Simulation summary

Li1 N3 (space group C2/m, no. 12) was studied in DFT (r2SCAN), where its volumetric mass density equals 1.90 g/cm3, its ΔE vs. competing phases equals 52 meV/atom and its cohesive energy equals 4.15 eV atom⁻¹. In the lab, Li1 N3 (C2/m) shows a density of 1.83 g/cm³ (298 K).